DFT results

- Sr$_2$MoWO$_6$ (P$\bar{1}$): HSE06 formation energy -2.35 eV/atom